First-principles data

## SrYInSnO6 (R3)
r²SCAN+D3(BJ)-ATM results
lowest optical phonon at the zone centre (negative if imaginary): 109.6 cm⁻¹
mean electronic relative permittivity: 3.914
long-wavelength refractive index (mean over directions): 1.978
birefringence (extraordinary less ordinary index): -0.061

## MnTe (F-43m, cubic)
PBEsol+SOC results
remark: not the ground state
magnetic moment: 2.5 μB/atom

## InYNa2O4 (P2/m, monoclinic)
DFT (PBEsol) results
shear modulus (Hill average): 55.08 GPa
Young's modulus (Hill average): 137.6 GPa
Poisson's ratio (Hill average): 0.249
longitudinal speed of sound in a polycrystal: 5.749 km/s
transverse speed of sound in a polycrystal: 3.322 km/s

## InVF3 (Pm-3m, cubic), ε_biax = -3% in the (111) plane
PBE0 results
magnetic moment: 0.0 μB/atom

## ZnNaP (P-6m2, hexagonal)
TPSSh results
theoretical smallest direct gap: 1.556 eV

## HfCoP (P-6m2)
r2SCAN meta-GGA results
density of states within about 0.2 eV of the Fermi level: 0.574 states/eV per atom
mean Fermi velocity: 3.713 10⁵ m/s
shear modulus (Hill average): 82.31 GPa
Young's modulus (Hill average): 217.3 GPa
elastic constant C11: 353.6 GPa
elastic constant C12: 206.3 GPa

## Hg2MgO3 (P3m1, trigonal)
MS-B86bl results
volume: 16 Å³/atom

## ZnP2 (I4122, tetragonal)
DFT (PBEsol) results
elastic constant C13: 43.05 GPa
elastic constant C33: 144.2 GPa
elastic constant C44: 57.02 GPa
Poisson's ratio (Hill average): 0.244

## VGaO4 (P2/c, monoclinic)
HSE06+BSE results
binding energy of the lowest direct exciton: 0.321 eV
energy of the lowest bright exciton: 2.592 eV

## PtPdSe4 (P-1)
r²SCAN+D3(BJ) results
density of states within about 0.4 eV of the Fermi level: 0.307 states/eV per atom

## NbAl5 (Amm2)
SOGGA11 results
volume: 17 Å³/atom

## NiMg5 (P4/mmm, tetragonal)
HSE06 hybrid DFT results
lowest optical phonon at the zone centre (negative if imaginary): 90.95 cm⁻¹